According to AM05, V_Ca× in CaRh₂Ge₂ (P4/nmm) (30-atom cell, from the pure elements) (remark: doubtful: it includes the strain energy of another functional's geometry) has an E_form of 3.4 eV.
According to r²SCAN+SOC, V_Si× (site 11 of 11) in ordered Ge₀.₅Si₅.₅C (Cm) (28-atom cell, from the pure elements) has an E_form of 2.4 eV.